Simulation summary

DFT-r2SCAN gives Zr2Pd2GaSb (space group I-42d) a V/N of 20.5 A^3/atom.